Crystal & Case & Functional & Remark & Theoretical mean energy of the third-lowest minority-spin impurity band in the gap (above the valence band edge) [eV] & Theoretical bottom of the third-lowest minority-spin impurity band in the gap (above the valence band edge) [eV] & Theoretical top of the third-lowest minority-spin impurity band in the gap (above the valence band edge) [eV] & Filling of the third-lowest minority-spin impurity band in the gap [%] & Share on Al of the third-lowest minority-spin impurity band in the gap [%] & Share on Al's neighbors of the third-lowest minority-spin impurity band in the gap [%] \\
\hline
4H polytype of SiC (P6₃mc) with aluminum substituted for 6.25% of its carbon atoms (3.0×10²¹ dopants per cm³) & periodically repeated neutral dopants, h site coordinated by 4 Si, r2SCAN lattice constants of the pristine host, site symmetry 3m, no SOC & r²SCAN & not checked against measurements; another form is close in energy, and other methods may prefer it & 2.22 & 1.30 & 2.92 & 50 & 24 & 38 \\